Computed values

Q: What does HSE06 give for CaIn2As in P4/mmm, tetragonal?
A: The density of states within about 0.2 eV of the Fermi level is 0.339 states/eV per atom and the mean Fermi velocity is 9.000 10⁵ m/s.

Q: What does r2SCAN give for Cd2InSbO6 in R3 (+2.25% uniaxial strain along [0001], other dimensions held)?
A: The mean electron mass is 0.18 m_e.

Q: What does PET-OMAD-S (machine-learned potential) give for In2AlNAs2 in P-3m1, trigonal?
A: The volume is 17.6 Å³/atom.

Task: estimate the vdW-DF-C09 result for C6H4F8N2O6 in P-1, triclinic ((100)-plane biaxial strain: +1.6%).
Answer: calculated band gap 4.24 eV

Task: estimate the SevenNet-0 (machine-learned potential) result for CuO in Cmce, orthorhombic (relaxed from Cmc2_1) (remark: doubtful: it includes the strain energy of another functional's geometry).
Answer: energy relative to the Cmce structure 0.440 meV/atom

Task: estimate the HSEsol result for HfPd5 in Cmmm, orthorhombic.
Answer: calculated band gap 0.00 eV

Q: What does r²SCAN+D3(BJ) give for C18H4Cl4As4S4 in P-1, triclinic (-3% strain applied along the [001] axis)?
A: The lattice constant a is 7.176 Å, the lattice constant b is 8.891 Å, the lattice constant c is 9.605 Å, the density is 2.435 g/cm³, the mean distance to the nearest neighbour is 1.454 Å and the shortest distance from C to its first shell of neighbours is 1.082 Å.

Q: What does r2SCAN give for Nb6MnIn in Pm-3, cubic?
A: The volume is 17.4 Å³/atom.

Q: What does HSE06 give for CsBi2NbSe6 in C2/m?
A: The calculated smallest direct gap is 1.279 eV.

Q: What does PBEsol give for Ru3IrCo3 in R3m?
A: The net moment is 0.55 μB/atom.

Task: estimate the PBEsol result for Ba3GeAlSn2 in Imm2, orthorhombic (-1.5% strain applied along the [100] axis).
Answer: calculated band gap 0.00 eV

Task: estimate the PBEsol result for Al4B3Sb7 in Imm2, orthorhombic.
Answer: transverse speed of sound in a polycrystal 2.876 km/s and elastic Debye temperature 329.7 K